Calculated properties

When tetragonal Ru$_{5}$Co$_{4}$Ni (P4/mmm) is calculated with r2SCAN+rVV10, the calculated electronic band gap is 0.0 eV. We ran PBE+D3(BJ) on monoclinic MgSn$_{3}$O$_{4}$ (Cm) (uniaxially strained by +2.4% along [001]) and found that its lattice parameter b is 4.340 Å, its lattice constant c is 11.78 Å, its density ρ is 5.686 g/cm^3, its avg. NN distance r$_{NN}$ is 2.102 Å, its d$_{min}$(O–first shell) is 1.972 Å and its longest O–neighbour distance in the first coordination sphere is 2.749 Å. When trigonal GaAlAsSb (P3m1) (+1.6% strain along the [0001] axis, no transverse cell relaxation) is calculated with DFT-LDA, the lowest zone-centre optic mode frequency (negative when imaginary) is 53.99 cm⁻¹. When 6H-SiC (P6$_{3}$mc) (+1% isotropic strain within the (0001) plane) is calculated with HSE06@PBE, the calculated smallest valence-to-conduction band gap at the same k-point is 4.183 eV. In the lab, unstrained SiC (3C, F-43m) shows a smallest direct gap of 6.0 eV (298 K). When Ta2NbC3 (P-6) is calculated with PET-OMat-S (machine-learned potential), the bulk modulus B$_{0}$ is 251 GPa. We ran GGA-PBE on cubic CsBr (Pm$\bar{3}$m) (in the CsI lattice) and found that its effective mass of electrons is 0.36 m0. We ran PBE+U on cubic GeTiO$_{3}$ (Pm$\bar{3}$m) and found that its volume is 12 Å^3/atom. We ran HSE06@PBE on Zn2SSe (P3m1) and found that its calculated smallest valence-to-conduction band gap at the same k-point is 2.602 eV.